Relaxed structures from a DFT study of a Si vacancy near the interface of HfSiO4 on Si(001)

They can include metastable forms and reference structures, such as a clean host or a free molecule. Learned potentials proposed many of the starting structures, and made any amorphous part.

A periodic cell (H4Hf19O88Si122), relaxed in r2SCAN:
233
Lattice="10.8885 0 0 0 10.8885 0 -1.2979 0.0441 32.6726" pbc="T T T"
O 9.293 1.455 0.133
O 1.258 3.949 0.058
O 3.64 6.838 0.063
Si 4.866 5.785 0.423
Si 5.664 10.257 0.428
Si 0.292 5.226 0.454
Si 8.143 2.518 0.628
Si 7.479 8.669 0.607
Si 10.389 0.369 0.695
Si 2.334 2.894 0.739
Si 2.586 7.936 0.711
Si 9.374 4.193 1.731
Si 6.528 1.248 1.757
Si 6.504 6.886 1.776
Si 3.885 9.542 1.84
Si 3.897 4.164 1.895
Si 9.234 9.585 1.877
Si 1.097 1.427 2.042
Si 1.15 6.735 2.052
Si 5.251 2.705 3.143
Si 7.945 5.511 3.085
Si 2.53 0.016 3.23
Si 10.615 8.191 3.215
Si 7.907 0.042 3.275
Si 10.636 2.864 3.287
Si 5.179 8.166 3.266
Si 2.561 5.445 3.377
Si 6.627 4.102 4.495
Si 3.878 1.406 4.577
Si 9.285 1.438 4.596
Si 9.254 6.836 4.565
Si 1.144 9.538 4.564
Si 6.557 9.546 4.615
Si 1.141 4.119 4.681
Si 3.883 6.842 4.688
Si -0.206 0.051 5.911
Si 5.282 5.447 5.935
Si 5.224 0.047 5.965
Si 2.511 2.731 5.977
Si 7.947 2.787 5.954
Si 10.645 5.51 5.963
Si 2.491 8.213 5.984
Si 7.929 8.191 5.962
Si 1.148 1.373 7.33
Si 6.611 1.405 7.321
Si 3.894 4.109 7.296
Si 9.313 4.128 7.335
Si 6.597 6.819 7.339
Si 1.129 6.851 7.331
Si 3.857 9.585 7.334
Si 9.326 9.572 7.277
Si 2.525 5.479 8.649
Si 2.506 0.04 8.716
Si 8.001 0.039 8.671
Si -0.202 2.755 8.685
Si 5.242 2.76 8.666
Si 7.961 5.475 8.709
Si -0.217 8.232 8.669
Si 5.228 8.212 8.676
Si 3.901 1.411 10.039
Si 1.195 4.106 10.03
Si 3.856 6.852 10.031
Si 9.324 6.872 10.032
Si 6.624 9.572 10.025
Si 9.353 1.387 10.079
Si 6.584 4.106 10.052
Si 1.138 9.558 10.068
Si -0.175 5.503 11.338
Si 5.288 0.066 11.384
Si 7.914 2.704 11.404
Si 2.594 2.791 11.415
Si 5.221 5.501 11.38
Si 2.496 8.196 11.42
Si 7.96 8.21 11.412
Si -0.15 0.039 11.481
Si 9.316 4.133 12.611
Si 3.954 9.551 12.7
Si 1.347 1.372 12.806
Si 3.967 4.129 12.807
Si 1.129 6.829 12.792
Si 6.593 6.82 12.754
Si 9.284 9.586 12.803
Si 6.52 1.437 12.865
Si -0.183 2.762 13.872
Si 7.943 5.393 14.036
Si 2.565 5.502 14.122
Si -0.302 8.155 14.139
Si 5.244 8.211 14.121
Si 2.698 10.803 14.201
Si 7.873 10.892 14.2
Si 5.117 2.721 14.274
Si 9.366 1.469 15.273
Si 1.08 4.122 15.292
Si 9.122 6.842 15.439
Si 1.182 9.473 15.367
Si 6.639 4.058 15.494
Si 3.899 6.854 15.541
O 3.632 0.328 15.565
Si 6.507 9.535 15.665
Si 0.192 0.393 16.412
Si -0.475 5.3 16.584
Si 1.53 2.326 16.679
Si 5.681 5.85 16.672
Si 4.693 10.692 16.696
Si 8.367 2.973 16.759
Si 7.315 7.578 16.86
Si 2.693 8.428 16.85
O 9.41 4.174 17.232
O 3.799 9.543 17.57
O 0.339 6.112 17.727
H -0.175 0.04 17.799
O 4.98 0.901 17.892
O 8.18 2.062 18.079
H 5.321 5.498 18.07
O 1.733 2.572 18.246
O 2.033 8.131 18.325
O 7.583 7.563 18.485
Hf 0.512 7.141 19.346
Si 4.605 1.005 19.475
O 2.99 0.638 19.644
O 9.844 8.567 19.769
O -0.394 0.466 19.897
Hf 3.123 9.398 19.873
Hf 8.733 1.749 19.953
O 9.713 5.885 20.018
Hf 1.341 2.042 20.143
O 4.974 2.439 20.108
O 7.41 0.4 20.243
O -0.245 3.26 20.228
O 4.248 5.049 20.225
O 4.067 7.726 20.19
Hf 8.159 7.311 20.348
O 1.195 9.224 20.34
O 5.11 10.545 20.326
O 1.851 6.238 20.398
O 8.192 3.651 20.464
Si -0.307 9.833 20.528
Si 9.582 4.402 20.753
Si 3.429 6.343 20.786
O 2.637 3.178 21.031
Si 4.186 3.607 20.958
O 7.521 9.018 21.237
Si 6.514 10.379 21.371
O 6.964 6.246 21.642
O 1.293 0.949 21.973
O 9.235 1.646 22.116
O 3.088 9.77 22.058
O -0.694 9.888 22.091
O 9.826 4.745 22.322
O 4.865 3.845 22.441
O 3.554 6.492 22.371
O 9.204 7.384 22.352
O 5.635 9.257 22.534
O 6.799 0.584 22.594
Si 2.597 0.28 22.764
O 3.758 1.351 22.929
Si 7.914 1.653 23.12
Si 9.564 6.063 23.237
Hf 7.255 8.041 23.17
Hf 6.475 5.063 23.31
Hf 4.041 8.184 23.292
Hf -0.28 0.369 23.359
O 7.23 3.096 23.385
O 5.665 6.991 23.878
O 2.007 7.987 24.012
O 8.153 5.924 24.064
O 1.786 10.878 24.148
Hf 4.574 2.67 24.173
O -0.037 6.193 24.179
O 8.789 0.961 24.352
O 7.736 9.15 24.662
Si 1.28 6.802 24.872
O 5.661 1.284 25.002
O -0.316 9.995 24.975
O 5.568 4.406 25.147
O 3.934 9.175 25.143
O 2.379 5.644 25.18
O 3.008 3.108 25.303
Hf 1.706 9.402 25.75
Hf 8.782 10.298 25.816
Si 2.503 4.375 26.182
O 0.919 7.647 26.207
Si 5.867 1.088 26.573
Si 4.498 9.245 26.668
O 7.396 0.668 26.942
O 9.789 1.152 26.946
O 1.047 4.248 26.913
O 5.633 8.155 27.054
O 5.012 10.715 27.05
Hf 5.679 4.423 27.193
O 1.152 10.595 27.234
O 5.575 2.493 27.278
O 3.56 4.614 27.421
O 8.933 9.147 27.413
O 3.126 9.08 27.499
O 7.602 4.708 27.711
Si 0.167 0.761 27.819
O 1.103 1.999 28.377
O 5.165 6.133 28.627
Si 5.775 7.64 28.613
Hf 8.374 1.088 28.691
Hf 0.578 4.085 28.762
O 9.545 3.202 28.868
Si 8.444 8.877 28.921
O 3.527 0.841 29.026
Si 8.627 4.599 28.961
O -0.939 5.607 29.034
O 7.355 7.664 29.008
O -0.622 0.302 29.193
Si 2.297 1.685 29.546
O 5.232 3.799 29.54
O 7.814 10.255 29.48
O 1.603 5.705 29.624
O 4.877 8.558 29.571
Hf 3.661 5.037 29.689
Hf 3.334 9.783 29.665
O 7.148 2.074 29.788
O -1.106 8.501 29.826
O 2.39 3.297 29.865
O 1.608 8.763 29.909
O 7.706 4.561 30.305
Si 6.534 3.41 30.427
Hf 0.172 7.01 30.384
O 1.581 0.646 30.578
Hf 0.188 10.088 30.732
O 3.868 10.271 31.549
O 3.986 5.387 31.569
O -0.936 6.088 31.712
H 6.613 8.312 31.911
O 6.131 3.211 31.97
O 0.42 8.417 32.049
O -1.013 10.798 32.052
H 1.738 2.233 32.318

A periodic cell (H4Hf19O88Si122, charge -2), relaxed in r2SCAN:
233
Lattice="10.8885 0 0 0 10.8885 0 -1.2979 0.0441 32.6726" pbc="T T T"
O 9.316 1.407 0.146
O 1.278 3.913 0.079
O 3.655 6.8 0.089
Si 4.883 5.746 0.419
Si 5.666 10.211 0.396
Si 0.311 5.193 0.46
Si 8.168 2.476 0.636
Si 7.492 8.626 0.613
Si 10.415 0.319 0.7
Si 2.593 7.906 0.703
Si 2.352 2.855 0.757
Si 9.397 4.148 1.75
Si 6.542 1.2 1.757
Si 6.521 6.839 1.786
Si 3.901 9.502 1.842
Si 3.921 4.122 1.909
Si 9.25 9.539 1.889
Si 1.115 1.381 2.056
Si 1.167 6.703 2.06
Si 7.963 5.465 3.107
Si 5.269 2.655 3.164
Si 10.628 8.146 3.241
Si 2.547 10.858 3.25
Si 10.657 2.814 3.309
Si 5.195 8.122 3.276
Si 7.921 10.886 3.287
Si 2.578 5.405 3.39
Si 6.646 4.053 4.523
Si 3.893 1.353 4.608
Si 9.303 1.387 4.622
Si 9.273 6.785 4.596
Si 1.163 9.491 4.597
Si 6.577 9.495 4.634
Si 1.164 4.072 4.705
Si 3.905 6.796 4.71
Si 2.53 2.684 6.017
Si 7.967 2.734 5.987
Si 5.301 5.399 5.971
Si -0.222 5.455 5.997
Si 7.945 8.14 5.997
Si 2.515 8.16 6.02
Si -0.191 10.89 5.951
Si 5.24 10.873 5.994
Si 6.622 1.349 7.346
Si 3.916 4.062 7.344
Si 9.341 9.518 7.324
Si 1.167 1.322 7.38
Si 9.337 4.071 7.377
Si 1.154 6.794 7.369
Si 6.619 6.764 7.387
Si 3.888 9.517 7.386
Si -0.186 2.701 8.749
Si 5.267 2.702 8.71
Si 2.547 5.428 8.709
Si -0.189 8.173 8.711
Si 7.996 10.874 8.711
Si 7.986 5.417 8.758
Si 5.251 8.136 8.755
Si 2.536 10.87 8.76
Si 9.346 1.324 10.126
Si 3.928 1.359 10.096
Si 6.611 4.038 10.107
Si 1.222 4.055 10.099
Si 3.876 6.772 10.133
Si 9.358 6.809 10.08
Si 1.176 9.492 10.109
Si 6.641 9.52 10.098
Si -0.139 5.458 11.416
Si 2.606 2.711 11.493
Si 7.937 2.656 11.485
Si 5.247 5.384 11.482
Si 2.531 8.161 11.51
Si 8.009 8.154 11.461
Si -0.141 10.861 11.488
Si 5.277 10.89 11.468
Si 9.368 4.069 12.695
Si 1.325 1.279 12.836
Si 6.601 6.791 12.781
Si 3.928 9.543 12.844
Si 9.367 9.513 12.849
Si 6.591 1.308 12.942
Si 1.182 6.778 12.88
Si 3.951 4.021 12.956
Si -0.122 2.693 13.967
Si 7.99 5.401 14.052
Si -0.183 8.157 14.245
Si 5.319 8.215 14.172
Si 2.586 5.448 14.252
Si 7.925 10.751 14.25
Si 2.745 0.035 14.367
Si 5.249 2.622 14.449
Si 9.386 1.381 15.296
Si 1.146 4.014 15.426
Si 9.163 6.841 15.48
Si 6.717 4.097 15.555
Si 3.962 6.877 15.575
Si 1.287 9.503 15.566
Si 6.397 9.644 15.719
Si 4.055 1.341 16.172
Si -0.442 5.264 16.61
Si -0.047 0.187 16.655
Si 8.407 2.942 16.743
Si 5.736 5.881 16.708
Si 7.309 7.676 16.809
Si 2.087 2.463 16.965
Si 2.856 8.428 17.013
O 9.456 4.117 17.242
O 0.924 1.316 17.435
O 4.825 1.214 17.709
H 10.022 10.354 17.66
O 0.311 6.102 17.765
O 3.773 9.522 17.832
O 8.136 2.062 18.059
H 5.402 5.519 18.112
O 2.267 3.127 18.437
O 7.57 7.646 18.446
O 2.233 7.793 18.415
Si 4.536 1.119 19.304
Hf 0.535 7.183 19.346
O 2.949 0.702 19.594
O 9.85 8.606 19.739
O -0.412 0.548 19.819
Hf 3.192 9.438 19.782
Hf 8.74 1.815 19.916
Hf 1.382 2.146 19.959
O 9.67 5.942 19.977
O 4.911 2.513 20.053
O -0.267 3.317 20.139
O 1.206 9.333 20.093
O 7.429 0.465 20.207
O 5.109 10.658 20.18
O 4.082 5.137 20.266
Hf 8.167 7.39 20.282
O 8.175 3.708 20.444
Si -0.282 9.915 20.413
O 1.653 6.271 20.638
Si 9.574 4.458 20.698
O 3.881 7.801 20.725
Si 4.106 3.645 20.923
Si 3.229 6.306 21.014
O 2.579 3.19 21.112
O 7.502 9.095 21.168
Si 6.48 10.462 21.278
O 6.942 6.326 21.584
O 1.251 1.071 21.916
O -0.628 9.941 21.993
O 3.03 9.9 22.045
O 9.201 1.714 22.101
O 9.824 4.805 22.269
O 9.169 7.453 22.336
O 4.878 3.886 22.371
O 5.602 9.343 22.439
O 6.757 0.648 22.531
O 3.429 6.306 22.604
Si 2.55 0.409 22.71
O 3.743 1.434 22.93
Si 7.862 1.707 23.086
Hf 7.2 8.14 23.081
Hf 3.944 8.209 23.085
Hf 6.422 5.171 23.216
Si 9.529 6.112 23.19
Hf -0.302 0.448 23.256
O 7.139 3.125 23.385
O 5.626 7.073 23.762
O 1.936 8.042 23.923
O 8.119 5.931 24.007
O 1.736 0.113 24.105
Hf 4.65 2.718 24.099
O -0.083 6.229 24.161
O 8.741 0.999 24.314
O 7.697 9.182 24.634
Si 1.242 6.855 24.818
O -0.337 10.046 24.895
O 5.69 1.305 24.965
O 5.581 4.496 25.131
O 3.885 9.176 25.053
O 2.333 5.714 25.207
O 3.078 3.187 25.253
Hf 1.678 9.47 25.628
Hf 8.772 10.333 25.738
Si 2.521 4.413 26.145
O 0.889 7.731 26.138
Si 5.859 1.098 26.531
Si 4.472 9.241 26.569
O 7.385 0.682 26.93
O 9.787 1.177 26.932
O 1.071 4.223 26.896
O 5.599 8.14 26.985
O 5.01 10.706 26.974
Hf 5.685 4.435 27.125
O 5.559 2.502 27.249
O 1.163 10.617 27.175
O 3.565 4.639 27.412
O 8.951 9.204 27.376
O 3.135 9.095 27.463
O 7.61 4.69 27.692
Si 0.169 0.757 27.783
O 1.103 1.987 28.372
Si 5.777 7.639 28.54
O 5.194 6.12 28.605
Hf 8.379 1.072 28.657
Hf 0.591 4.071 28.734
O 9.556 3.192 28.858
Si 8.629 4.582 28.94
O 7.362 7.674 28.919
Si 8.456 8.884 28.867
O 3.527 0.826 29.013
O -0.939 5.596 29.02
O -0.609 0.277 29.161
Si 2.297 1.672 29.534
O 4.895 8.545 29.527
O 7.825 10.245 29.472
O 5.227 3.774 29.573
O 1.605 5.692 29.615
Hf 3.34 9.751 29.59
Hf 3.684 5.022 29.658
O 7.164 2.061 29.775
O 2.397 3.285 29.848
O -1.107 8.479 29.792
O 1.607 8.75 29.873
O 7.713 4.547 30.291
Si 6.549 3.389 30.424
Hf 0.163 6.982 30.36
O 1.576 0.64 30.572
Hf 0.198 10.069 30.699
O 3.87 10.223 31.52
O 3.988 5.371 31.558
O -0.917 6.05 31.714
H 6.637 8.258 31.924
O 6.174 3.18 31.977
O 0.446 8.381 32.027
O -0.99 10.75 32.055
H 1.753 2.196 32.332

A periodic cell (H4Hf19O88Si122, charge +1, net moment 1 μB), relaxed in r2SCAN:
233
Lattice="10.8885 0 0 0 10.8885 0 -1.2979 0.0441 32.6726" pbc="T T T"
O 9.291 1.451 0.13
O 1.26 3.943 0.054
O 3.643 6.833 0.066
Si 0.295 5.22 0.449
Si 4.869 5.781 0.421
Si 5.667 10.254 0.43
Si 8.143 2.516 0.622
Si 7.481 8.664 0.601
Si 10.389 0.366 0.691
Si 2.335 2.888 0.732
Si 2.588 7.932 0.709
Si 9.377 4.188 1.724
Si 6.53 1.243 1.753
Si 6.507 6.881 1.771
Si 3.888 9.537 1.839
Si 3.899 4.157 1.889
Si 9.235 9.579 1.871
Si 1.098 1.423 2.038
Si 1.153 6.728 2.047
Si 5.253 2.698 3.135
Si 7.948 5.505 3.076
Si 2.53 0.01 3.223
Si 10.616 8.184 3.206
Si 7.909 0.036 3.268
Si 10.637 2.858 3.28
Si 5.182 8.16 3.261
Si 2.563 5.437 3.369
Si 6.629 4.094 4.484
Si 3.88 1.398 4.568
Si 9.287 1.43 4.587
Si 9.256 6.828 4.555
Si 1.145 9.53 4.555
Si 6.56 9.539 4.607
Si 1.143 4.112 4.673
Si 3.885 6.834 4.679
Si -0.205 0.041 5.9
Si 7.948 2.778 5.942
Si 5.285 5.438 5.924
Si 5.225 0.038 5.955
Si 2.514 2.723 5.965
Si 10.647 5.503 5.952
Si 2.492 8.204 5.973
Si 7.932 8.182 5.951
Si 1.153 1.361 7.315
Si 6.613 1.396 7.307
Si 3.894 4.104 7.284
Si 9.316 4.119 7.32
Si 1.129 6.844 7.32
Si 6.6 6.808 7.325
Si 3.859 9.573 7.322
Si 9.328 9.561 7.267
Si 5.243 2.752 8.648
Si 2.525 5.473 8.638
Si 2.505 0.024 8.704
Si 8 0.028 8.655
Si -0.194 2.746 8.664
Si 7.967 5.468 8.693
Si -0.217 8.221 8.66
Si 5.231 8.198 8.66
Si 3.901 1.401 10.017
Si 1.191 4.102 10.013
Si 6.586 4.098 10.029
Si 3.855 6.846 10.022
Si 9.325 6.86 10.023
Si 6.626 9.555 10.007
Si 9.368 1.372 10.05
Si 1.141 9.542 10.06
Si -0.173 5.494 11.333
Si 5.274 0.039 11.355
Si 7.943 2.708 11.361
Si 2.581 2.77 11.389
Si 5.235 5.499 11.362
Si 2.497 8.186 11.422
Si 7.96 8.197 11.401
Si -0.154 0.021 11.465
Si 9.315 4.127 12.61
Si 3.948 9.549 12.707
Si 1.333 1.365 12.787
Si 6.594 1.366 12.787
Si 3.928 4.143 12.767
Si 1.135 6.808 12.793
Si 6.588 6.819 12.753
Si 9.294 9.561 12.791
Si -0.191 2.748 13.866
Si 7.95 5.405 14.031
Si 5.341 2.845 14.091
Si 2.572 5.492 14.145
Si -0.289 8.144 14.133
Si 5.237 8.207 14.122
Si 2.704 10.836 14.198
Si 7.886 10.856 14.194
Si 9.344 1.464 15.262
Si 1.08 4.094 15.291
Si 1.19 9.489 15.353
O 3.66 0.49 15.52
Si 9.129 6.844 15.451
Si 6.674 4.097 15.554
Si 3.889 6.864 15.553
Si 6.487 9.547 15.661
Si 0.114 0.338 16.437
Si -0.46 5.298 16.598
Si 1.377 2.3 16.74
Si 5.669 5.879 16.698
Si 4.675 10.75 16.67
Si 8.386 2.958 16.781
Si 7.317 7.598 16.876
Si 2.679 8.452 16.85
O 9.441 4.152 17.238
O 3.775 9.595 17.499
O 0.36 6.118 17.721
H -0.295 10.831 17.799
O 4.974 0.933 17.882
O 8.195 2.043 18.086
H 5.321 5.507 18.093
O 1.678 2.574 18.265
O 2.015 8.178 18.319
O 7.588 7.578 18.49
Hf 0.516 7.154 19.352
Si 4.604 1.022 19.474
O 2.986 0.657 19.634
O 9.847 8.577 19.773
O -0.383 0.469 19.906
Hf 3.121 9.424 19.926
Hf 8.738 1.746 19.981
O 9.722 5.893 20.014
O 4.978 2.453 20.106
O 4.073 7.74 20.136
O 7.404 0.406 20.247
Hf 1.337 2.047 20.196
O -0.237 3.269 20.248
O 4.263 5.058 20.218
O 5.104 10.56 20.323
O 8.198 3.658 20.45
O 1.868 6.25 20.376
Hf 8.161 7.318 20.367
O 1.194 9.218 20.369
Si -0.307 9.837 20.547
Si 9.582 4.413 20.756
Si 3.448 6.362 20.762
O 2.648 3.193 21.037
Si 4.199 3.622 20.966
O 7.522 9.027 21.243
Si 6.511 10.385 21.382
O 6.969 6.252 21.644
O 1.297 0.953 21.995
O 9.233 1.65 22.119
O 3.091 9.782 22.067
O -0.699 9.898 22.105
O 9.815 4.755 22.325
O 3.571 6.526 22.343
O 9.21 7.393 22.348
O 4.873 3.857 22.447
O 5.632 9.264 22.533
O 6.799 0.593 22.599
Si 2.604 0.289 22.791
O 3.764 1.36 22.934
Si 7.917 1.657 23.131
Si 9.569 6.076 23.241
Hf 7.26 8.05 23.181
Hf 6.484 5.064 23.327
Hf 4.055 8.187 23.318
Hf -0.279 0.366 23.388
O 7.245 3.107 23.388
O 5.67 6.998 23.888
O 2.021 7.989 24.022
O 8.158 5.95 24.069
Hf 4.576 2.681 24.188
O -0.027 6.204 24.172
O 1.79 10.881 24.169
O 8.795 0.966 24.36
O 7.734 9.168 24.661
Si 1.289 6.803 24.876
O 5.669 1.293 25.004
O -0.317 9.992 24.987
O 5.572 4.414 25.146
O 2.385 5.64 25.174
O 3.942 9.186 25.154
O 3.008 3.107 25.311
Hf 1.715 9.397 25.774
Hf 8.781 10.299 25.835
Si 2.502 4.378 26.187
O 0.927 7.642 26.214
Si 5.871 1.098 26.577
Si 4.506 9.256 26.679
O 7.397 0.673 26.948
O 9.791 1.148 26.948
O 1.045 4.255 26.913
O 5.643 8.169 27.064
O 5.011 10.73 27.055
Hf 5.682 4.435 27.205
O 5.577 2.505 27.275
O 1.147 10.586 27.251
O 3.56 4.62 27.423
O 8.929 9.139 27.419
O 3.131 9.085 27.504
O 7.603 4.717 27.716
Si 0.167 0.763 27.827
O 1.107 2.002 28.375
O 5.161 6.142 28.628
Si 5.777 7.648 28.623
Hf 8.374 1.095 28.7
Hf 0.579 4.087 28.763
O 9.544 3.205 28.869
Si 8.442 8.878 28.931
O 3.534 0.845 29.026
Si 8.629 4.604 28.966
O -0.937 5.61 29.037
O 7.355 7.665 29.024
O -0.623 0.312 29.202
Si 2.302 1.689 29.544
O 5.235 3.809 29.534
O 7.815 10.259 29.484
O 1.605 5.707 29.624
O 4.877 8.567 29.577
Hf 3.658 5.042 29.689
Hf 3.332 9.79 29.673
O 7.144 2.078 29.791
O -1.103 8.505 29.829
O 2.391 3.3 29.865
O 1.609 8.762 29.912
O 7.708 4.563 30.31
Si 6.533 3.416 30.427
Hf 0.174 7.011 30.383
O 1.588 0.642 30.572
Hf 0.191 10.088 30.731
O 3.99 5.383 31.57
O 3.867 10.277 31.556
O -0.934 6.088 31.712
H 6.614 8.307 31.906
O 6.127 3.213 31.97
O 0.422 8.416 32.051
O -1.009 10.796 32.054
H 1.739 2.224 32.313

A periodic cell (H4Hf19O88Si122, charge -1, net moment 1 μB), relaxed in r2SCAN:
233
Lattice="10.8885 0 0 0 10.8885 0 -1.2979 0.0441 32.6726" pbc="T T T"
O 9.306 1.456 0.128
O 1.27 3.949 0.053
O 3.649 6.838 0.056
Si 4.875 5.786 0.418
Si 5.672 10.257 0.42
Si 0.301 5.223 0.454
Si 8.156 2.517 0.629
Si 7.489 8.67 0.604
Si 10.399 0.369 0.697
Si 2.345 2.895 0.737
Si 2.594 7.935 0.708
Si 9.386 4.192 1.732
Si 6.539 1.247 1.752
Si 6.514 6.885 1.771
Si 3.895 9.542 1.835
Si 3.909 4.165 1.892
Si 9.243 9.585 1.876
Si 1.109 1.428 2.041
Si 1.161 6.734 2.05
Si 5.265 2.707 3.138
Si 7.957 5.512 3.083
Si 2.543 0.017 3.228
Si 10.627 8.192 3.213
Si 7.917 0.043 3.274
Si 10.649 2.864 3.288
Si 5.19 8.167 3.263
Si 2.573 5.446 3.375
Si 6.64 4.102 4.493
Si 3.894 1.407 4.573
Si 9.296 1.439 4.597
Si 9.267 6.837 4.563
Si 1.157 9.539 4.563
Si 6.568 9.547 4.614
Si 1.154 4.12 4.682
Si 3.895 6.843 4.687
Si -0.192 0.052 5.91
Si 5.295 5.448 5.935
Si 5.237 0.05 5.964
Si 2.528 2.73 5.973
Si 7.96 2.788 5.955
Si -0.23 5.512 5.963
Si 2.504 8.215 5.985
Si 7.942 8.191 5.961
Si 1.166 1.373 7.327
Si 6.625 1.406 7.322
Si 3.907 4.109 7.296
Si 9.328 4.13 7.336
Si 6.611 6.82 7.339
Si 1.141 6.854 7.332
Si 3.87 9.589 7.333
Si 9.34 9.572 7.277
Si 2.539 5.48 8.648
Si 2.519 0.041 8.718
Si 8.019 0.041 8.671
Si -0.18 2.757 8.681
Si 5.255 2.76 8.668
Si 7.973 5.477 8.711
Si -0.204 8.234 8.673
Si 5.242 8.215 8.675
Si 3.912 1.413 10.044
Si 1.212 4.11 10.033
Si 3.87 6.853 10.028
Si 9.337 6.873 10.036
Si 6.639 9.575 10.024
Si 9.38 1.389 10.072
Si 6.598 4.106 10.053
Si 1.152 9.559 10.075
Si -0.159 5.507 11.343
Si 5.308 0.07 11.383
Si 7.939 2.7 11.392
Si 2.611 2.799 11.422
Si 5.224 5.496 11.379
Si 2.508 8.189 11.422
Si 7.975 8.214 11.417
Si -0.13 0.046 11.489
Si 9.333 4.129 12.607
Si 6.6 6.819 12.748
Si 3.966 9.551 12.69
Si 1.36 1.387 12.819
Si 3.987 4.128 12.82
Si 1.145 6.824 12.808
Si 9.299 9.592 12.808
Si 6.543 1.452 12.851
Si -0.176 2.772 13.889
Si 7.949 5.388 14.025
Si 2.551 5.466 14.146
Si -0.286 8.165 14.148
Si 5.248 8.207 14.119
Si 7.885 0.018 14.194
Si 2.712 10.794 14.198
Si 5.104 2.666 14.268
Si 9.387 1.458 15.28
Si 1.076 4.089 15.349
Si 9.123 6.846 15.425
Si 1.178 9.499 15.388
Si 6.637 4.034 15.453
Si 3.901 6.842 15.533
O 3.671 0.238 15.553
Si 6.525 9.527 15.659
Si 0.226 0.449 16.437
Si -0.486 5.298 16.566
Si 5.694 5.83 16.645
Si 1.716 2.293 16.7
Si 8.368 2.976 16.741
Si 4.714 10.664 16.705
Si 7.321 7.569 16.838
Si 2.699 8.42 16.841
O 9.379 4.196 17.228
O 3.812 9.523 17.593
O 0.301 6.128 17.727
H -0.214 10.908 17.782
O 4.981 0.887 17.897
H 5.338 5.483 18.047
O 8.164 2.087 18.081
O 1.684 2.624 18.303
O 2.04 8.12 18.326
O 7.577 7.561 18.474
Hf 0.496 7.151 19.333
Si 4.585 1.008 19.47
O 2.974 0.637 19.646
O 9.827 8.578 19.771
Hf 3.106 9.4 19.844
O -0.418 0.484 19.908
Hf 8.715 1.775 19.945
O 9.691 5.896 20.033
Hf 1.318 2.067 20.131
O 4.947 2.447 20.102
O 7.397 0.42 20.25
O 4.219 5.059 20.227
O 4.043 7.736 20.238
O -0.29 3.265 20.254
Hf 8.147 7.326 20.33
O 1.18 9.244 20.321
O 5.096 10.553 20.329
O 1.819 6.246 20.407
O 8.156 3.668 20.49
Si -0.321 9.85 20.521
Si 9.551 4.415 20.767
Si 3.394 6.344 20.8
Si 4.158 3.612 20.954
O 2.616 3.185 21.065
O 7.502 9.027 21.23
Si 6.498 10.39 21.363
O 6.951 6.26 21.643
O 1.274 0.954 21.991
O 9.216 1.653 22.134
O 3.066 9.772 22.062
O -0.704 9.891 22.089
O 9.802 4.758 22.338
O 4.858 3.851 22.43
O 3.518 6.475 22.39
O 9.184 7.399 22.367
O 5.618 9.26 22.533
O 6.782 0.58 22.601
Si 2.58 0.283 22.766
O 3.752 1.344 22.939
Si 7.892 1.651 23.128
Si 9.541 6.076 23.247
Hf 7.232 8.05 23.16
Hf -0.294 0.376 23.349
Hf 6.455 5.08 23.292
Hf 4.013 8.188 23.269
O 7.184 3.082 23.404
O 5.643 6.991 23.865
O 1.981 7.989 24.013
O 8.129 5.925 24.071
Hf 4.597 2.662 24.153
O -0.065 6.2 24.201
O 1.779 10.88 24.159
O 8.767 0.958 24.363
O 7.72 9.14 24.67
Si 1.263 6.803 24.877
O 5.664 1.272 25.006
O -0.326 9.995 24.975
O 3.921 9.162 25.138
O 5.565 4.416 25.151
O 2.364 5.644 25.179
O 3.03 3.113 25.29
Hf 1.693 9.403 25.741
Hf 8.771 10.291 25.807
Si 2.51 4.371 26.17
O 0.914 7.647 26.216
Si 5.862 1.081 26.575
Si 4.49 9.237 26.659
O 1.055 4.231 26.907
O 7.388 0.657 26.952
O 9.784 1.151 26.951
O 5.004 10.708 27.047
O 5.629 8.152 27.05
Hf 5.681 4.419 27.178
O 1.15 10.589 27.24
O 5.576 2.488 27.28
O 3.562 4.614 27.416
O 8.934 9.151 27.417
O 3.126 9.075 27.502
O 7.605 4.704 27.703
Si 0.162 0.755 27.82
O 1.1 1.993 28.379
O 5.17 6.126 28.623
Si 5.776 7.636 28.607
Hf 8.373 1.08 28.691
Hf 0.581 4.08 28.754
O 9.547 3.2 28.865
Si 8.444 8.874 28.922
O 3.527 0.838 29.022
Si 8.629 4.596 28.953
O -0.937 5.604 29.026
O 7.355 7.661 29.004
O -0.623 0.297 29.196
Si 2.296 1.68 29.544
O 5.231 3.791 29.547
O 7.813 10.249 29.489
O 1.605 5.7 29.619
O 4.878 8.55 29.57
Hf 3.666 5.031 29.682
Hf 3.335 9.777 29.656
O 7.152 2.073 29.791
O -1.105 8.495 29.826
O 2.39 3.293 29.86
O 1.61 8.757 29.906
O 7.708 4.561 30.297
Si 6.538 3.409 30.427
Hf 0.176 7.005 30.381
O 1.584 0.64 30.577
Hf 0.19 10.082 30.731
O 3.875 10.269 31.541
O 3.989 5.388 31.562
O -0.931 6.083 31.708
H 6.625 8.314 31.908
O 6.143 3.213 31.972
O 0.424 8.411 32.045
O -1.005 10.794 32.053
H 1.748 2.234 32.315
